With ωB97M-V/SMD//B3LYP-D4 with no outer waters, we obtain for the aqueous [Ta(H3SiO4)2(OH)3(H2O)] complex (distorted octahedral, singlet, ligand bound by 2 O, protonated at O ×6; ligand, in any protonation state: silicate) a lowest Wiberg bond order from Ta to the ligand's O of 0.76, a highest Wiberg bond order from Ta to the ligand's O of 0.82, a minimum Ta–OH Wiberg bond order of 0.77, a maximum Ta–OH Wiberg bond index of 0.96 and a Ta–O(water) Wiberg bond order of 0.26.